DFT results

Cu7 Si1 in P-6m2, (20-21) surface | r2SCAN | surface energy per unit area: 1.6 J m-2
Ba8 Ca1 O48 Sr7 Ti16 in I4mm, (001) surface | r2SCAN (remark: may be polar) | surface energy per unit area: 1.1 J m-2
Cs1 Cu1 S4 in P2_12_12_1, (111) surface | r2SCAN+rVV10 (remark: may be polar) | surface energy per unit area: 0.4 J m-2
Ca3 Mg1 Se4 in P4/mmm, (001) surface | r2SCAN+rVV10 | surface energy per unit area: 0.5 J m-2
KAsO3 in P-1, (102) surface | r2SCAN | surface energy per unit area: 0.2 J m-2
In1 N1 Sc2 in P6_3/mmc, (20-21) surface | r2SCAN | surface energy per unit area: 1.3 J m-2
Ba2 O9 V3 in P2_1, (100) surface | r2SCAN | surface energy per unit area: 0.7 J m-2
Al1 C1 Nb3 in Cmcm, (130) surface | PBEsol | surface energy per unit area: 2.4 J m-2